Simulation summary

the Boltzmann equation for a metal (r²SCAN, scaled by Ziman's formula, with PBEsol's spin-orbit correction) run on Ca2YAu3 (Cmcm), spin-orbit: if heavy finished: electrical resistivity due to phonon scattering at 77 K in the Ziman approximation, using r2SCAN with any correction for spin-orbit interaction = 5.15 μΩ·cm
r²SCAN+rVV10, from the optical spectrum run on In2SnBi2 (C2/m) finished: intraband plasma frequency = 8.31 eV